gas-phase dissociative ionization e⁻ + LaCl2(OSiMe3) → LaCl(OSiMe3) + Cl⁺ + 2 e⁻ | B2GP-PLYP-D3(BJ)//ωB97X-D3(BJ) (remark: not checked against measurements) | thermochemical threshold at 0 K 18.11 eV
the gas-phase ion-pair formation e⁻ + SnCl3(SMe) → SnCl2(SMe)⁺ + Cl⁻ + e⁻ | CCSD(T)//ωB97X-D3(BJ) (remark: not checked against measurements) | thermochemical threshold at 0 K 7.92 eV
gas-phase ion-pair formation e⁻ + SeCl(NHtBu) → Se(NHtBu)⁺ + Cl⁻ + e⁻ | CCSD(T)//ωB97X-D3(BJ) (remark: not checked against measurements) | thermochemical threshold at 0 K 6.64 eV
the gas-phase ion-pair formation e⁻ + SeH(SMe) → SeH⁻ + SMe⁺ (rearranged) + e⁻ | PBE0-D3(BJ)//ωB97X-D3(BJ) (remark: not checked against measurements) | thermochemical threshold at 0 K 8.28 eV